With RPBE, we obtain for SnGeSi$_{2}$O$_{8}$ (C2) an orientationally averaged effective hole mass (harmonic average) of 3.211 mₑ.
With vdW-DF-cx, we obtain for Zn$_{6}$Se$_{2}$STe$_{3}$ (P31m) (remark: doubtful: the gap is so narrow that the bands may be inverted) an orientationally averaged effective hole mass (harmonic average) of 0.179 mₑ.
Calculations on Hf$_{2}$ZrS$_{2}$Se$_{4}$ (Cm) with PBE+D3(BJ) yield an orientationally averaged effective hole mass (harmonic average) of 0.325 mₑ.
Calculations on HfZrSeS$_{5}$ (Pm) with PBE+D3(BJ) yield an orientationally averaged effective hole mass (harmonic average) of 0.620 mₑ.